DFT results

| Formula | Symmetry | System | Functional | Remark | Result |
|---|---|---|---|---|---|
| double perovskite Sr2InNbO6 | #14 | niobium-site titanium | HSE06 hybrid DFT | further charges may be stable | charge-state transition level (−1/+1) referenced to the VBM 1.14 eV; charge-state transition level (−1/+1) under the CBM 4.14 eV |
| gallium monosulfide (GaS) | #187 | sulfur-site phosphorus, crystallographic position 2i, (x, y, z) = (2/3, 1/3, 0.15) | HSE06 hybrid DFT | - | charge-state transition level (−1/0) referenced to the VBM 0.54 eV; charge-state transition level (−1/0) under the CBM 1.86 eV |
| ordered CdTe0.5Se0.5 | #122 | selenium-on-cadmium antisite | HSE06 hybrid DFT | further charges may be stable | charge-state transition level (+1/+2) referenced to the VBM 0.08 eV; charge-state transition level (+1/+2) under the CBM 1.39 eV; charge-state transition level (0/+1) referenced to the VBM 0.24 eV; charge-state transition level (0/+1) under the CBM 1.22 eV; charge-state transition level (−2/0) referenced to the VBM 1.47 eV; charge-state transition level (−2/0) under the CBM 0.00 eV |
| h-boron nitride | #194 | boron-site aluminum | r2SCAN meta-GGA | some electrons of Al_B(-2) may be the host's own | charge-state transition level (−2/0) referenced to the VBM 4.59 eV |